Simulation summary

Calculations on AgAl4 [#187] with RPBE yield a density of states N(E) averaged over approximately E_F ± 0.2 eV of 0.366 states/eV per atom.
With DFT (r2SCAN), we obtain for CrCdSTe [P3m1] (+1% uniaxial strain along [1-100]) a density of states N(E) averaged over approximately E_F ± 0.2 eV of 0.390 states/eV per atom, an average band velocity magnitude at E_F of 3.735 10⁵ m/s, a spin polarization around the Fermi energy of 39.50 % and a maximum site-projected spin moment of 3.631 μ_B.
With LAK, we obtain for SnSb [#187] a density of states N(E) averaged over approximately E_F ± 0.2 eV of 0.545 states/eV per atom.
With DFT (r2SCAN), we obtain for Au2Cu2BiSb [#107] a density of states N(E) averaged over approximately E_F ± 0.2 eV of 0.394 states/eV per atom.